DFT results

The V_Cr× defect in a sheet of GeCr2SiSe6 (30-site supercell, all Δμ = 0 relative to the elemental phases) was studied in MACE-MPA-0 (machine-learned potential), where its formation energy equals 2.19 eV.

The Bi_Ta defect (site 2 of 2) in Ta3WN4 (P-6m2) (1-in-12 replacement) was studied in DFT (r2SCAN), where its a-axis lattice constant equals 2.947 Å, its unit-cell parameter c equals 11.70 Å, its average of the 6 shortest interatomic distances from the doping site equals 2.448 Å and its ΔV/V (per-atom volumes) equals 3.004 %.

An atomically thin sheet of WSSe (P-3m1) (5-layer-thick film) was studied in PBE+D3(BJ) (remark: doubtful), where its E_vac − E_VBM equals 4.43 eV.

Within SevenNet-0 (machine-learned potential), WMoSi4 (C2/m) is found to have a Hill-averaged shear modulus G_H of 58.10 GPa and a VRH-averaged elastic modulus E of 159.8 GPa.

A thin (111)-oriented layer of Co (approximately 8 Å thick) was studied in DFT (LDA), where its mean density of states in a window of roughly ±0.2 eV centred on E_F equals 0.890 states/eV per atom, its spin polarisation in the vicinity of the Fermi level equals -63.28 % and its maximum spin magnetic moment on a single atom equals 1.725 μ_B.

Within DFT (PBE), the N_O defect (next to 2 Ge and 1 Sn) in SnGeO4 (Cmmm) (1-in-16 replacement) is found to have a calculated HOMO-LUMO gap of 0.146 eV.

Within PW91, the I_Te defect (site 2 of 6) in a sheet of BiSb3Te6 (1-in-12 replacement) (remark: doubtful) is found to have a work function of 4.34 eV.

Within PBEsol+D3(BJ), an atomically thin sheet of InGaSe2 (R3m) (layer count 1) is found to have a cleavage energy of 0.50 J/m2.

The (100) surface of α-PbO2 (Pbcn) (5.1 Å film) was studied in DFT (PBEsol), where its mean nearest-neighbor separation equals 2.050 Å, its vertical distance between the film's topmost and bottommost nuclei equals 4.688 Å and its minimum nearest-neighbour distance equals 2.034 Å.

Within PBE+D3(BJ), Cu substituting for Zn in ZnSnPAs (Pmm2) (1 in 8) (remark: doubtful: it includes the strain energy of another functional's geometry) is found to have a substitution energy of 0.88 eV.

fcc Ni was studied in DFT (PBE), where its net magnetic moment μ equals 0.64 Bohr magnetons per atom. Experimentally, it has a saturation moment per atom of 0.604 μB (fcc).

The V_Ge× defect in Ge2As2Te5 (P-3m1) (36-atom simulation cell) was studied in PBEsol0, where its calculated widest band gap in the vicinity of the Fermi level equals 0.722 eV and its calculated HOMO-LUMO gap equals 0.000 eV.